[LAK on r²SCAN geometries] amorphous In-Ga-Zn oxide (In:Ga:Zn = 1:4:1), Zn atom (bonded to 5 O; 3.19 Å from the defect) at an O vacancy holding one H (charge +1; as H on metal; the missing O was bonded to 1 In, 2 Ga and 1 Zn; nearest metals Ga at 1.8 Å, In at 2.3 Å, Ga at 2.8 Å, Zn at 2.9 Å and Zn at 3.2 Å) (remark: such values missed their lab check; a learned potential made the glass): zinc-67 quadrupolar coupling C_Q = -16.9 MHz
[LAK on r²SCAN geometries] a-GaZnO (Ga:Zn = 1:2), Zn atom (bonded to 3 O; to 4 O without the defect; 1.79 Å from the defect) at an O vacancy holding one H (charge -1; as H on metal; the missing O was bonded to 4 Zn; nearest metals Zn at 1.8 Å, Zn at 1.8 Å, Zn at 2.0 Å, Zn at 2.2 Å and Ga at 3.1 Å) (remark: such values missed their lab check; a learned potential made the glass; it may ionize in a larger cell; metals trap two of the electrons, and in HSE06 such forms are almost never as stable as charge +1): zinc-67 quadrupolar coupling C_Q = -22.1 MHz
[r2SCAN meta-GGA] amorphous In-Zn oxide (In:Zn = 2:1), Zn atom (neighbours O at 2.00, 2.01, 2.13 and 2.32 Å; H at 1.74 Å; nearest metal In at 3.11 Å; 1.74 Å from the defect) at an O vacancy with one H 3.3 Å away (charge -1; as H on metal; the missing O was bonded to 3 In and 1 Zn; the metals nearest to the vacant site are In at 1.8 Å, In at 1.9 Å, In at 2.0 Å, In at 3.4 Å and In at 3.5 Å) (remark: such values missed their lab check; a learned potential made the glass; metals trap two of the electrons, and in HSE06 such forms are almost never as stable as charge +1): zinc-67 quadrupolar coupling C_Q = 12.2 MHz, asymmetry η_Q of the quadrupole coupling tensor = 0.53
[r2SCAN meta-GGA] amorphous Ga-Zn oxide (Ga:Zn = 1:1), Zn atom (bonded to 4 O; 3.80 Å from the defect) at an O vacancy (charge +2; the missing O was bonded to 1 Ga and 2 Zn; nearest metals Zn at 1.9 Å, Ga at 2.4 Å, Zn at 2.4 Å, Ga at 2.7 Å and Zn at 2.8 Å) (remark: such values missed their lab check; a learned potential made the glass): zinc-67 quadrupolar coupling C_Q = 23.0 MHz, asymmetry η_Q of the quadrupole coupling tensor = 0.75
[LAK on r²SCAN geometries] non-crystalline In–Ga–Zn oxide with [In]:[Ga]:[Zn] = 1:3:2, Zn atom (bonded to 4 O; 3.78 Å from the defect) at an O vacancy holding one H (charge -1; as H on metal; the missing O was bonded to 2 In, 1 Ga and 1 Zn; nearest metals Ga at 2.1 Å, In at 2.2 Å, Zn at 2.2 Å, In at 2.4 Å and Zn at 3.2 Å) (remark: such values missed their lab check; a learned potential made the glass; it may ionize in a larger cell; metals trap two of the electrons, and in HSE06 such forms are almost never as stable as charge +1; the sign means little, as η is near 1): zinc-67 quadrupolar coupling C_Q = -22.1 MHz
[r2SCAN meta-GGA] a-GaZnO (Ga:Zn = 1:5), Zn atom (bonded to 4 O at 1.96 to 2.09 Å), quenched sample no. 7, free of defects (remark: such values missed their lab check; a learned potential made the glass): zinc-67 quadrupolar coupling C_Q = 18.4 MHz, asymmetry η_Q of the quadrupole coupling tensor = 0.15
[r2SCAN meta-GGA] non-crystalline In–Ga–Zn oxide with [In]:[Ga]:[Zn] = 1:1:2, Zn atom (bonded to 4 O; 3.73 Å from the defect) at interstitial H (charge -1; as a hydroxyl; nearest metals Ga at 2.3 Å, Ga at 2.4 Å, In at 2.8 Å, In at 2.8 Å and Zn at 2.9 Å) (remark: such values missed their lab check; a learned potential made the glass; it may ionize in a larger cell; metals trap two of the electrons, and in HSE06 such forms are almost never as stable as charge +1; includes a lasting rearrangement of the glass): zinc-67 quadrupolar coupling C_Q = -21.5 MHz, asymmetry η_Q of the quadrupole coupling tensor = 0.55
[HSE06 on r²SCAN geometries] non-crystalline In–Ga–Zn oxide with [In]:[Ga]:[Zn] = 1:3:6, Zn atom (bonded to 4 O at 1.89 to 2.10 Å) (the higher in coupling of 2 such), quenched sample no. 8, free of defects (remark: such values missed their lab check; a learned potential made the glass): zinc-67 quadrupolar coupling C_Q = 32.3 MHz
[HSE06 on r²SCAN geometries] amorphous In-Ga-Zn oxide (In:Ga:Zn = 2:1:2), Zn atom (bonded to 4 O at 1.91 to 2.09 Å), defect-free, quenched sample 7 (remark: such values missed their lab check; a learned potential made the glass; the sign means little, as η is near 1): zinc-67 quadrupolar coupling C_Q = -27.5 MHz
[LAK on r²SCAN geometries] amorphous In-Ga-Zn oxide (In:Ga:Zn = 3:1:2), Zn atom (bonded to 4 O; 2.75 Å from the defect) at interstitial H (charge -1; as a hydroxyl; nearest metals Ga at 2.6 Å, In at 2.7 Å, In at 2.7 Å, Zn at 2.8 Å and Zn at 2.8 Å) (remark: such values missed their lab check; a learned potential made the glass; metals trap two of the electrons, and in HSE06 such forms are almost never as stable as charge +1; includes a lasting rearrangement of the glass): zinc-67 quadrupolar coupling C_Q = 27.9 MHz
[LAK on r²SCAN geometries] amorphous In-Ga-Zn oxide (In:Ga:Zn = 5:1:3), Zn atom (bonded to 5 O; 3.35 Å from the defect) at an O vacancy (charge 0; the missing O was bonded to 1 In, 1 Ga and 1 Zn; nearest metals Ga at 1.4 Å, Zn at 1.6 Å, In at 2.1 Å, Zn at 3.3 Å and Zn at 3.4 Å) (remark: such values missed their lab check; a learned potential made the glass): zinc-67 quadrupolar coupling C_Q = 13.8 MHz
[HSE06 on r²SCAN geometries] amorphous In-Ga-Zn oxide (In:Ga:Zn = 5:1:6), Zn atom (bonded to 4 O at 1.93 to 1.98 Å), defect-free, quenched sample 7 (remark: such values missed their lab check; a learned potential made the glass): zinc-67 quadrupolar coupling C_Q = 17.5 MHz